We ran r²SCAN on a silver atom occupying a silicon lattice site in zinc-blende SiGe (space group F-43m) (atomically ordered alloy, net magnetization 2 μB/cell (q = -1), 1 μB/cell (q = -2)) (remark: the spin is unsure) and found that its ΔQ (-1/-2) is 1.83 amu^½ Å and its largest atomic displacement between the -1 and -2 charge states is 0.08 Å.
When a defect pair of a boron atom occupying a silicon lattice site and a carbon atom occupying a nitrogen lattice site in β-silicon nitride (3-coordinate N site, mean N–Si bond length 1.73 Å, spin-only moments 1 μB (charge +1) and 0 μB (charge 0)) is calculated with r²SCAN, the ΔQ (+1/0) is 2.95 amu^½ Å and the largest atomic displacement between the +1 and 0 charge states is 0.57 Å.
When a defect pair of a copper atom occupying a gallium lattice site and hydrogen in an interstitial position in ZB gallium arsenide (N↑ − N↓ equivalent to 1 μB at q = 0 and 0 μB at q = -1) is calculated with DD-r²SCAN, the ΔQ (0/-1) is 1.65 amu^½ Å and the largest atomic displacement between the 0 and -1 charge states is 0.06 Å.
We ran r²SCAN on a defect pair of a zirconium atom occupying a silicon lattice site and the oxygen self-interstitial in quartz (silica) (space group P3221) (N↑ − N↓ equivalent to 0 μB at q = 0 and 1 μB at q = -1) and found that its ΔQ (0/-1) is 4.04 amu^½ Å and its largest atomic displacement between the 0 and -1 charge states is 0.46 Å.
When a titanium atom occupying a gallium lattice site in gallium antimonide-I (N↑ − N↓ equivalent to 1 μB at q = 0 and 2 μB at q = -1) is calculated with r²SCAN, the ΔQ (0/-1) is 1.32 amu^½ Å and the largest atomic displacement between the 0 and -1 charge states is 0.03 Å.
We ran HISS on an arsenic atom occupying an oxygen lattice site in monoclinic zirconium dioxide (O site with 3 Zr ligands, mean bond length 2.09 Å, net spin moment 1 μB when the charge is +6 and 0 μB when it is +5, metastable geometry at charge +5) (remark: it has rearranged away from the named sites; one charge is never the lowest (negative U); an unsure charge correction) and found that its ΔQ (+6/+5) is 3.74 amu^½ Å and its largest atomic displacement between the +6 and +5 charge states is 0.37 Å.
We ran HSE06 on Cu on Y's site in cubic Y2O3 (space group Ia-3) (on the Y site with 6 O neighbours at a mean 2.28 Å, net spin 2 μB at charge 0 and 1 μB at charge -1, in a metastable form at charge 0) and found that its ΔQ (0/-1) is 2.68 amu^½ Å and its largest atomic displacement between the 0 and -1 charge states is 0.16 Å.
When a palladium atom occupying a titanium lattice site in rutile (titanium dioxide) (N↑ − N↓ equivalent to 0 μB at q = 0 and 1 μB at q = -1) is calculated with HISS (remark: depends on the cell's size), the ΔQ (0/-1) is 1.33 amu^½ Å and the largest atomic displacement between the 0 and -1 charge states is 0.15 Å.
We ran HISS on a defect pair of gold at a substitutional site and vanadium in an interstitial position in c-silicon (N↑ − N↓ equivalent to 2 μB at q = 0 and 3 μB at q = -1) and found that its ΔQ (0/-1) is 1.73 amu^½ Å and its largest atomic displacement between the 0 and -1 charge states is 0.12 Å.
We ran DD-r²SCAN on a magnesium atom occupying a hafnium lattice site in ferroelectric orthorhombic hafnia (N↑ − N↓ equivalent to 0 μB at q = 0 and 1 μB at q = -1) (remark: one charge is never the lowest (negative U)) and found that its ΔQ (0/-1) is 5.85 amu^½ Å and its largest atomic displacement between the 0 and -1 charge states is 0.93 Å.
When a magnesium atom occupying a germanium lattice site in alpha-quartz germania (space group P3121) (μ_tot(q = +2) = 4 μB, μ_tot(q = +1) = 3 μB, q = +1 in a metastable atomic configuration) is calculated with HSE06 (remark: it has rearranged away from the named sites; the same atoms are lower as another defect; the spin is unsure), the ΔQ (+2/+1) is 3.33 amu^½ Å and the largest atomic displacement between the +2 and +1 charge states is 0.23 Å.
We ran HSE06 on a gallium antisite on the phosphorus site in cubic gallium phosphide (N↑ − N↓ equivalent to 3 μB at q = +1 and 2 μB at q = 0) (remark: the spin is unsure) and found that its ΔQ (+1/0) is 2.37 amu^½ Å and its largest atomic displacement between the +1 and 0 charge states is 0.10 Å.
We ran HISS on a sulfur atom occupying an oxygen lattice site in monoclinic gallium(III) oxide (3-coordinate O site, mean O–Ga bond length 1.91 Å, spin-only moments 0 μB (charge +2) and 1 μB (charge +1)) (remark: one charge is never the lowest (negative U)) and found that its ΔQ (+2/+1) is 5.92 amu^½ Å and its largest atomic displacement between the +2 and +1 charge states is 0.83 Å.
When H interstitial near the Ge(001) interface with HfO2 (0.1 Å into the Ge from interface 2, the lower (001) face of Ge against HfO2, bonded to 1 O at charge +1, bonded to 1 O at charge -1) is calculated with HSE06 (remark: one site in one model; one charge is only metastable; includes a wider rearrangement of the stack; the H stays a proton, with its electrons on the stack's own atoms; its depth differs with its charge; this method missed its lab check; includes rebonding), the ΔQ (+1/-1) is 33.1 amu^½ Å.
When tantalum in an interstitial position in wurtzite gallium nitride (μ_tot(q = +4) = 1 μB, μ_tot(q = +3) = 0 μB, q = +3 in a metastable atomic configuration) is calculated with HISS (remark: the same atoms are lower as another defect; an unsure charge correction), the ΔQ (+4/+3) is 7.31 amu^½ Å and the largest atomic displacement between the +4 and +3 charge states is 0.39 Å.
We ran HISS on an osmium atom occupying an aluminum lattice site in wurtzite aluminum nitride (N↑ − N↓ equivalent to 2 μB at q = +3 and 1 μB at q = +2) and found that its ΔQ (+3/+2) is 1.91 amu^½ Å and its largest atomic displacement between the +3 and +2 charge states is 0.11 Å.
When substitutional nitrogen (N_O) near the interface in an amorphous SiO2-on-InGaZnO4 stack, both layers amorphous (site with 1 Ga, 1 In and 1 Zn neighbors in amorphous InGaZnO4, 2.5 Å away from interface 1) is calculated with HSE06 (remark: one site in one model; the glass itself may hold the carrier; includes a wider rearrangement of the stack; not converged with the cell's size; an unsure charge correction; its depth differs with its charge; this method missed its lab check; includes rebonding), the ΔQ (+5/+2) is 43.4 amu^½ Å.
When interstitial O next to interstitial O in InGaZnO4 (space group P2/m) (with its cations ordered, net spin 1 μB at charge +1 and 0 μB at charge 0) is calculated with HISS (remark: one charge is never the lowest (negative U); the pair isn't bound at some charges), the ΔQ (+1/0) is 5.10 amu^½ Å and the largest atomic displacement between the +1 and 0 charge states is 0.69 Å.
We ran HSE06 on a titanium-site vacancy in tetragonal STO (space group I4/mcm) (μ_tot(q = 0) = 0 μB, μ_tot(q = -1) = 1 μB, q = 0 in a metastable atomic configuration) (remark: a lower electronic state was found; one charge is never the lowest (negative U); one charge would lose its carrier to a band; depends on the cell's size; may include a distortion of the host itself) and found that its ΔQ (0/-1) is 4.15 amu^½ Å and its largest atomic displacement between the 0 and -1 charge states is 0.56 Å.
When a silicon atom occupying a lanthanum lattice site in hexagonal lanthana (space group P-3m1) (μ_tot(q = 0) = 1 μB, μ_tot(q = -1) = 0 μB, q = 0 in a metastable atomic configuration) is calculated with HSE06 (remark: one charge is never the lowest (negative U)), the ΔQ (0/-1) is 3.06 amu^½ Å and the largest atomic displacement between the 0 and -1 charge states is 0.30 Å.
When O interstitial near the m-HfO2(001)/a-SiO2 interface (6.3 Å into the monoclinic HfO2 from interface 1, bonded to 3 Hf + 1 O at charge +2, bonded to 3 Hf at charge -2) is calculated with HSE06 (remark: one site in one model; the defect moves or rebonds away from this site; its depth differs with its charge; this method missed its lab check; includes rebonding), the ΔQ (0/-2) is 16.5 amu^½ Å.
When Zn on Hf's site near the interface of amorphous HfO2 on amorphous InGaZn4O7 (2.5 Å into the amorphous HfO2 from interface 1, at a site bonded to 7 O) is calculated with HSE06 (remark: one site in one model; a metastable level; involves a charge at which the stack's own anions bond to each other; not converged with the cell's size; this method missed its lab check; includes rebonding), the ΔQ (+2/+1) is 22.3 amu^½ Å.
We ran DD-r²SCAN on Fe on Si's site in Si2N2O (space group Cmc21) (net spin 5 μB at charge -1 and 4 μB at charge -2) and found that its ΔQ (-1/-2) is 1.48 amu^½ Å and its largest atomic displacement between the -1 and -2 charge states is 0.19 Å.
When a tantalum atom occupying a hafnium lattice site in HfZrO4 (HZO) (space group Pc) (N↑ − N↓ equivalent to 1 μB at q = 0 and 2 μB at q = -1) is calculated with r²SCAN, the ΔQ (0/-1) is 1.40 amu^½ Å and the largest atomic displacement between the 0 and -1 charge states is 0.15 Å.